Calculated properties

Q: What does LAK on r2SCAN geometries give for an In atom (bonded to 4 O; to 5 O without the defect; 2.44 Å from the defect) at an O vacancy holding two H (charge 0; as two H on metals; the missing O was bonded to 2 In and 1 Ga; nearest metals Ga at 1.8 Å, In at 2.3 Å, In at 2.4 Å, Ga at 3.2 Å and Ga at 3.4 Å) in amorphous InGaZnO4 of low density (5.24 g/cm³) (remark: such values missed their lab check, which had only other elements; a learned potential made the glass)?
A: The indium-115 quadrupolar coupling C_Q is 321 MHz.

Task: estimate the r²SCAN result for an In atom (bonded to 6 O; 2.72 Å from the defect) (the higher in coupling of 2 such) at interstitial H (charge +1; as a hydroxyl; nearest metals In at 2.7 Å, In at 2.7 Å, In at 2.7 Å, In at 2.8 Å and In at 2.9 Å) in amorphous In2O3 (remark: such values missed their lab check, which had only other elements; a learned potential made the glass).
Answer: indium-115 quadrupolar coupling C_Q -136 MHz and electric field gradient asymmetry parameter 0.43

Task: estimate the HSE06 on r2SCAN geometries result for an In atom (bonded to 5 O; to 6 O without the defect; 2.44 Å from the defect) at an O vacancy holding one H (charge -1; as H on metal; the missing O was bonded to 1 In, 1 Ga and 1 Zn; nearest metals Zn at 1.5 Å, Ga at 1.6 Å, In at 2.4 Å, Ga at 3.1 Å and Zn at 3.3 Å) in amorphous mixed oxide of indium, gallium and zinc in the atomic proportions 1:3:2 (remark: such values missed their lab check, which had only other elements; a learned potential made the glass; the structure isn't a minimum in HSE06; metals trap two of the electrons, and in HSE06 such forms are almost never as stable as charge +1).
Answer: indium-115 quadrupolar coupling C_Q -215 MHz